compound	system	functional	remark	result
clean TiN(100)	MoCl5 adsorbed on a full inhibitor layer of acetone (bound by acetone → C3H5O* + ½ H2; 3.4 per nm²), less one molecule per cell,, supercell area of 1.78 nm²	transition-state theory on optB88-vdW//r2SCAN+rVV10	not checked against measurements; with estimated vibrations	k_B T² d ln k_des/dT for molecular desorption at 400 °C 3.71 eV; decadic logarithm of the molecular desorption rate constant in s⁻¹ at 250 °C -16.5; decadic logarithm of the molecular desorption rate constant in s⁻¹ at 400 °C -8.5; decadic logarithm of the molecular desorption rate constant in s⁻¹ at 550 °C -3.5
aminated m-HfO2(001) (3.8 μ-NH2 and 3.8 μ-OH per nm²)	MoCl5 adsorbed, supercell area of 1.06 nm²	transition-state theory on rev-vdW-DF2//r2SCAN+rVV10	not checked against measurements; the adsorbed molecule has a nearly broken bond; the slab has a lower form	k_B T² d ln k_des/dT for molecular desorption at 250 °C 1.43 eV; decadic logarithm of the molecular desorption rate constant in s⁻¹ at 150 °C 1.6; decadic logarithm of the molecular desorption rate constant in s⁻¹ at 250 °C 4.9; decadic logarithm of the molecular desorption rate constant in s⁻¹ at 350 °C 7.1; decadic logarithm of the molecular desorption rate constant in s⁻¹ at 450 °C 8.6
bare Cu(111)	RuO4 adsorbed on a full inhibitor layer of isopropanol (bound by iPrOH → C3H7O* + ½ H2; 3.4 per nm²), less one molecule per cell,, 1.48 nm² cell	transition-state theory on optB88-vdW//r2SCAN+rVV10	not checked against measurements; the inhibitors move aside, over an unknown barrier; with estimated vibrations	k_B T² d ln k_des/dT for molecular desorption at 250 °C 2.85 eV; decadic logarithm of the molecular desorption rate constant in s⁻¹ at 150 °C -17.0; decadic logarithm of the molecular desorption rate constant in s⁻¹ at 250 °C -10.4; decadic logarithm of the molecular desorption rate constant in s⁻¹ at 350 °C -6.1
amorphous SiO2 with 4.1 OH/nm²	tricarbonyl(trimethylenemethane)ruthenium adsorbed on a full inhibitor layer of 1,3-diisopropylimidazol-2-ylidene (bound by IiPr + H* → C9H17N2*; 0.7 per nm²), supercell area of 1.45 nm²	transition-state theory on optB88-vdW//r2SCAN+rVV10	not checked against measurements; one patch of a glass that a learned potential made; the slab has a lower form; with estimated vibrations	k_B T² d ln k_des/dT for molecular desorption at 250 °C 0.76 eV; decadic logarithm of the molecular desorption rate constant in s⁻¹ at 150 °C 8.4; decadic logarithm of the molecular desorption rate constant in s⁻¹ at 250 °C 10.2; decadic logarithm of the molecular desorption rate constant in s⁻¹ at 350 °C 11.4
Ru(0001) (clean surface)	bis(ethylcyclopentadienyl)ruthenium adsorbed on a full inhibitor layer of FC6H4NH2 (bound by FC6H4NH2 → C6H5NF* + ½ H2; 2.5 per nm²), less one molecule per cell,, supercell area of 1.57 nm²	transition-state theory on rev-vdW-DF2//r2SCAN+rVV10	not checked against measurements; with estimated vibrations	k_B T² d ln k_des/dT for molecular desorption at 250 °C 0.76 eV; decadic logarithm of the molecular desorption rate constant in s⁻¹ at 150 °C 9.2; decadic logarithm of the molecular desorption rate constant in s⁻¹ at 250 °C 11.0; decadic logarithm of the molecular desorption rate constant in s⁻¹ at 350 °C 12.1
hydroxylated rutile SnO2(110), with 4.7 terminal OH and 4.7 bridging OH per nm²	bis(ethylcyclopentadienyl)ruthenium adsorbed, 1.29 nm² cell	transition-state theory on rev-vdW-DF2//r2SCAN+rVV10	not checked against measurements; an electron probably moves on adsorption; sensitive to the slab's thickness	k_B T² d ln k_des/dT for molecular desorption at 250 °C 0.73 eV; decadic logarithm of the molecular desorption rate constant in s⁻¹ at 150 °C 8.6; decadic logarithm of the molecular desorption rate constant in s⁻¹ at 250 °C 10.3; decadic logarithm of the molecular desorption rate constant in s⁻¹ at 350 °C 11.4; decadic logarithm of the molecular desorption rate constant in s⁻¹ at 450 °C 12.2
disordered RuO2 on Ru(0001) with an OH density of 3.8 nm⁻² (ruthenium native-oxide model)	MoO2Br2 adsorbed, supercell area of 1.57 nm²	transition-state theory on rev-vdW-DF2//r2SCAN+rVV10	not checked against measurements; includes a change of the surface's moments; its electronic state is in doubt; one patch of a glass that a learned potential made; the adsorbed molecule has a nearly broken bond	k_B T² d ln k_des/dT for molecular desorption at 250 °C 1.57 eV; decadic logarithm of the molecular desorption rate constant in s⁻¹ at 150 °C 0.0; decadic logarithm of the molecular desorption rate constant in s⁻¹ at 250 °C 3.6; decadic logarithm of the molecular desorption rate constant in s⁻¹ at 350 °C 6.0; decadic logarithm of the molecular desorption rate constant in s⁻¹ at 450 °C 7.7
NH2- and H-passivated Si(100)-(2×1) with one of each on every dimer and the NH2 groups lined up on a single side of the row	bis(ethylcyclopentadienyl)ruthenium adsorbed on a full inhibitor layer of butanethiol (bound by BuSH + NH2* → C4H9S* + NH3; 3.4 per nm²), less one molecule per cell,, supercell area of 1.18 nm²	transition-state theory on r2SCAN+rVV10	not checked against measurements; crowded by its periodic images; with estimated vibrations	k_B T² d ln k_des/dT for molecular desorption at 250 °C 0.98 eV; log10 of the prefactor of molecular desorption in s⁻¹ at 250 °C 18.2; decadic logarithm of the molecular desorption rate constant in s⁻¹ at 150 °C 6.5; decadic logarithm of the molecular desorption rate constant in s⁻¹ at 250 °C 8.8; decadic logarithm of the molecular desorption rate constant in s⁻¹ at 350 °C 10.3
model native oxide of Mo: a-MoO3, 4.1 OH nm⁻²	bis(ethylcyclopentadienyl)ruthenium adsorbed on a full inhibitor layer of ethanol (bound by EtOH + OH* → C2H5O* + H2O; 3.4 per nm²), supercell area of 1.46 nm²	transition-state theory on r2SCAN+rVV10	not checked against measurements; its electronic state is in doubt; one patch of a glass that a learned potential made; with estimated vibrations	k_B T² d ln k_des/dT for molecular desorption at 250 °C 0.94 eV; log10 of the prefactor of molecular desorption in s⁻¹ at 250 °C 18.2; decadic logarithm of the molecular desorption rate constant in s⁻¹ at 150 °C 7.0; decadic logarithm of the molecular desorption rate constant in s⁻¹ at 250 °C 9.2; decadic logarithm of the molecular desorption rate constant in s⁻¹ at 350 °C 10.6
W(110) (clean surface)	WOCl4 adsorbed on a full inhibitor layer of butanethiol (bound by BuSH → C4H9S* + ½ H2; 6.1 per nm²), supercell area of 1.48 nm²	transition-state theory on optB88-vdW//r2SCAN+rVV10	not checked against measurements; the adsorbed precursor is ionized, so this holds only at about one per cell; with estimated vibrations	k_B T² d ln k_des/dT for molecular desorption at 400 °C 1.30 eV; decadic logarithm of the molecular desorption rate constant in s⁻¹ at 250 °C 4.1; decadic logarithm of the molecular desorption rate constant in s⁻¹ at 400 °C 7.0; decadic logarithm of the molecular desorption rate constant in s⁻¹ at 550 °C 8.7
amorphous Si3N4 with 4.3×10¹⁴ cm⁻² NH2 and 4.3×10¹⁴ cm⁻² NH	tris(acetylacetonato)iridium adsorbed, supercell area of 2.33 nm²	transition-state theory on optB88-vdW//r2SCAN+rVV10	not checked against measurements; one patch of a glass that a learned potential made; the slab has a lower form	k_B T² d ln k_des/dT for molecular desorption at 250 °C 1.11 eV; decadic logarithm of the molecular desorption rate constant in s⁻¹ at 150 °C 5.9; decadic logarithm of the molecular desorption rate constant in s⁻¹ at 250 °C 8.5; decadic logarithm of the molecular desorption rate constant in s⁻¹ at 350 °C 10.2; decadic logarithm of the molecular desorption rate constant in s⁻¹ at 450 °C 11.4
bare C54-phase TiSi2(001)	MoCl5 adsorbed on a full inhibitor layer of 3-hexyne (bound by hexyne → C6H9* + H*; 2.6 per nm²), less one molecule per cell,, supercell area of 1.57 nm²	transition-state theory on r2SCAN+rVV10	not checked against measurements; the slab has a lower form; with estimated vibrations	k_B T² d ln k_des/dT for molecular desorption at 400 °C 6.00 eV; log10 of the prefactor of molecular desorption in s⁻¹ at 400 °C 19.4; decadic logarithm of the molecular desorption rate constant in s⁻¹ at 250 °C -38.5; decadic logarithm of the molecular desorption rate constant in s⁻¹ at 400 °C -25.6; decadic logarithm of the molecular desorption rate constant in s⁻¹ at 550 °C -17.4